Crystal	Symmetry	Case	Functional	Remark	Result
strontium cobalt carbide Sr5Co14C10	Fmmm	-	DFT (PBE)	-	total magnetic moment per atom 0.00 μ_B/atom
intermetallic FeRhAg	P4/nmm	-	DFT (PBEsol)	not the ground state	enthalpy of formation 0.15 eV atom⁻¹
Pu4SeS3	Pm-3m	biaxially strained by +1.6% in the (001) plane	DFT (LDA)	-	density of states within about 0.2 eV of the Fermi energy 3.332 states/eV per atom; spin polarisation in the vicinity of the Fermi level 89.22 %; maximum spin magnetic moment on a single atom 4.802 μB; energy relative to the unstrained structure 8.943 meV/atom; average in-plane normal stress (+ tensile, − compressive) 3.947 GPa
intermetallic TiCo7	Fm-3m	-	MEAM (force field)	-	longitudinal sound speed in the polycrystalline material 5.633 km/s; transverse sound velocity vt of the polycrystalline aggregate 2.559 km/s; Debye temperature ΘD from the average sound velocity 380.9 K